| Compound | Symmetry | Method | Remark | Result | lab value |
|---|---|---|---|---|---|
| B3 Be8 Li3 O16 Zn2 | P4̄ | r2SCAN | - | ρ_calc 3.55 g cm⁻³; E_compound − E_competing phases 70 meV per atom; crystal binding energy relative to isolated atoms 5.78 eV atom⁻¹ | - |
| Mn1 Ta2 | I4/mcm | r2SCAN | - | shear modulus 61 GPa; Young's modulus E 165 GPa | - |
| Ti₂CCl₂ contact to single-layer MoSi₂N₄ | - | r²SCAN+rVV10 with HSE06 band edges | this method failed a lab check: a barrier's change between two contacts, against spectra | barrier height ΦBn 1.36 eV; barrier height ΦBp 1.02 eV | - |
| In(110) [I4/mmm]/La₂O₂Te(103) [I4/mmm] | - | r²SCAN+rVV10 | - | shortest nearest-neighbour distance across the interface 2.30 Å; dipole potential step across the interface 0.861 eV | - |
| O2 Si1 | I4̄2d | r2SCAN | - | shear modulus 32 GPa; Young's modulus E 68 GPa | O2 Si1 (amorphous, fused quartz): shear modulus = 31 GPa (293 K); O2 Si1 (quartz, P3121): Young's modulus = 76 GPa (single crystal, whisker, along whisker axis) |
| Ca1 In2 | P6₃/mmc | r2SCAN | - | energy liberated by reaction with solid Al 0.00 eV per Al atom; weight gain in the first step of aluminum uptake 0.0 % | - |
| BaSe(100) [Fm3̄m]/CaWO₄(001) [I4₁/a] | - | r²SCAN+rVV10 | - | W_sep 0.390 J m-2; shortest nearest-neighbour distance across the interface 2.83 Å; dipole potential step across the interface -0.134 eV | - |
| Ga₂O₃(011̄2) [R3̄c]/SnNb₂O₆(100) [C2/c] heterointerface | - | r²SCAN+rVV10 with HSE06 band edges | - | band offset VBM(Ga₂O₃) − VBM(SnNb₂O₆) -2.18 eV; band offset CBM(Ga₂O₃) − CBM(SnNb₂O₆) -0.0218 eV | - |
| Sc₃Si₅/AlSb(110) Schottky contact | - | r2SCAN | - | γ_int 0.615 J m-2 | - |
| LaS(100) [Fm3̄m]/Mo(100) [Im3̄m] | - | r²SCAN+rVV10 | - | W_sep 2.17 J m-2; shortest nearest-neighbour distance across the interface 2.53 Å; work function difference (LaS minus Mo) -2.06 eV | - |
| MoSTe/MoTeS bilayer | - | HSE06 with r²SCAN's spin-orbit shift | unreliable, as it has next to no gap | calculated band gap of MoTeS 1.49 eV; calculated band gap of MoSTe 1.49 eV | - |
| P42/mnm IrO2(100) on F-43m ZnS(110) | - | r²SCAN+rVV10 | this method failed a lab check: work of separation | W_sep 1.12 J m-2 | - |
| CuI(110) [F4̄3m]/CuGaS₂(110) [I4̄2d] heterointerface | - | r²SCAN+rVV10 with HSE06 band edges | - | band offset VBM(CuI) − VBM(CuGaS₂) 0.114 eV; band offset CBM(CuI) − CBM(CuGaS₂) 0.486 eV | - |
| MgBr₂(0001) [P3̄m1]/SnS₂(0001) [P3̄m1] | - | r²SCAN+rVV10 | - | W_sep 0.236 J m-2; shortest nearest-neighbour distance across the interface 3.84 Å; dipole potential step across the interface -0.0266 eV | - |
| AuSn(101̄0) [P6₃/mmc]/HfZrO₄(110) [P1̄] [baddeleyite (110)] | - | r²SCAN+rVV10 | - | shortest nearest-neighbour distance across the interface 2.16 Å; dipole potential step across the interface 0.691 eV | - |
| PtS₂(0001) [P3̄m1]/MgO(100) [Fm3̄m] | - | r²SCAN+rVV10 | - | W_sep 0.458 J m-2; shortest nearest-neighbour distance across the interface 2.85 Å; dipole potential step across the interface 0.220 eV | - |